MACE-MPA-0 (machine-learned potential) predicts that BaSrTi2S6 (#187) has an E_form of -1.59 eV per atom. GGA-PBE gives Zn7S4Se3 (#160) (R3m order with 14% unlike pairs) (remark: doubtful: it includes the strain energy of another functional's geometry) an E_form of -0.74 eV per atom. GGA-PBEsol gives TaRhCo2 (#123) an E_form of -0.37 eV per atom. PBE+U gives Ho2GdOsNi (C2/m) an E_form of -0.26 eV per atom. GGA-PBEsol gives Ga2AlC2 (#139) an E_form of 0.79 eV per atom. optB88-vdW predicts that InLiO (#28) has an E_form of -1.36 eV per atom. GGA-PBEsol predicts that SnGe2SiO8 (Cmm2) has an E_form of -1.94 eV per atom. MS2 gives Ba2ZrTiO6 (#38) (remark: doubtful: it includes the strain energy of another functional's geometry) an E_form of -3.38 eV per atom.